* YbCu$_4$Al$_8$ in Immm, #71, neutral Al vacancy (VAl) (14-fold site), supercell size: 26 atoms: DFT (r2SCAN) (remark: doubtful) DOS within ~0.4 eV of E$_F$ 0.767 states/eV per atom